- a-InGaO (In:Ga = 1:1), In atom (with a share of the trapped electrons; neighbours O at 2.09, 2.13, 2.19 and 2.26 Å; nearest metal Ga at 3.01 Å; 1.82 Å from the defect) at an O vacancy (charge 0; the missing O was bonded to 3 In and 1 Ga; nearest metals Ga at 1.8 Å, In at 1.8 Å, In at 2.2 Å, In at 2.5 Å and Ga at 3.3 Å): HSE06 on r2SCAN geometries (remark: such values missed their lab check, which had only other elements; a learned potential made the glass) ¹¹⁵In C_Q 172 MHz, quadrupolar asymmetry parameter ηQ 0.39
- amorphous indium gallium zinc oxide with an atomic ratio of In:Ga:Zn = 1:3:6, O atom (bonded to 1 In and 2 Ga; 3.95 Å from the defect) at interstitial H (charge +1; as a hydroxyl; nearest metals Ga at 2.4 Å, Zn at 2.4 Å, Ga at 2.6 Å, In at 2.9 Å and Ga at 3.1 Å): LAK on r2SCAN geometries (remark: such values missed their lab check; a learned potential made the glass) ¹⁷O NMR quadrupolar coupling parameter C_Q 4.26 MHz